Simulation summary

Formula & Space group & System & Method & Remark & Result \\
\hline
KNa$_{2}$As & Fm$\bar{3}$m & - & DFT (PBEsol) & - & bulk modulus 23 GPa \\
fluorite-type cobalt disilicide & Fm$\bar{3}$m & - & r²SCAN-L & - & density of states within about 0.4 eV of the Fermi level 0.328 states/eV per atom \\
lithium niobate-type magnesium titanate & - & - & DFT (PBEsol) & - & hole mass (harmonic mean over directions) 1.872 m_e; shear modulus (Hill average) 84.05 GPa; Young's modulus (Hill average) 216.6 GPa; elastic constant C11 318.5 GPa; elastic constant C12 128.3 GPa; elastic constant C13 97.76 GPa \\
CsRbGe$_{2}$F$_{6}$ & Pm & - & hybrid DFT (HSE06) & - & calculated band gap 4.98 eV \\
MnNi2Zn4 & R-3m & - & DFT (PBEsol) & - & bulk modulus 106 GPa \\
Ta$_{4}$Mo & R$\bar{3}$m & - & hybrid DFT (HSE06) & - & elastic constant C33 354.4 GPa; elastic constant C44 83.15 GPa; Poisson's ratio (Hill average) 0.339; longitudinal speed of sound in a polycrystal 4.536 km/s; transverse speed of sound in a polycrystal 2.240 km/s; elastic Debye temperature 288.4 K \\
VTa & P4/nmm & same cell size and shape as VW & hybrid DFT (HSE06) & - & calculated band gap 0.00 eV \\
CaMg$_{2}$In$_{2}$N$_{4}$ & Cm & - & DFT (r2SCAN) & doubtful & static dielectric constant 24.9 \\